Calculated properties

Cu (copper) in Fm-3m, cubic, N_i–P_Cu defect pair, supercell with 108 lattice sites / r2SCAN / pair separation r(N–P) for the most stable structure identified: 1.67 Å